Cs2NbCl4I2 (I4/mmm) by LDA → density of states within about 0.4 eV of the Fermi level 0.810 states/eV per atom
H$_6$Cu$_3$NiO$_6$Cl$_2$ (R-3m) by PBEsol+DMFT → largest lasting moment of a d shell in the paramagnet 1.867 μB, largest instantaneous moment of a d shell 1.901 μB